Simulation summary

Hf0.5Zr0.5O2:Sc (Pca2₁, 6.25% cation-site substitution, 1.56% of O sites vacant for charge balance), (001) film at -3% biaxial strain, one quasi-random Hf15Zr15Sc2O63 cell | r²SCAN+rVV10 | effective coordination number of O: 3.4 | mean bond length at O sites: 2.109 Å
ZrO2:Gd,Ge (antipolar Pbca, Gd = 6.25% of cations, Ge = 3.12% of cations, compensating V_O = 1.56% of O sites), stress-free, one quasi-random Zr29Gd2GeO63 cell | r²SCAN+rVV10 | effective coordination number of O: 3.3 | mean bond length at O sites: 2.136 Å
tetragonal (P42/nmc) ZrO2 co-doped with 12.5 at.% Y and 12.5 at.% Nb (cation basis), stress-free, one quasi-random Zr24Y4Nb4O64 cell | r²SCAN+rVV10 | effective coordination number of O: 3.1 | mean bond length at O sites: 2.132 Å
P21/c ZrO2 with 6.25% of the cations replaced by Sc and 6.25% by Nb, stress-free, one quasi-random Zr28Sc2Nb2O64 cell | r²SCAN+rVV10 | effective coordination number of O: 3.4 | mean bond length at O sites: 2.134 Å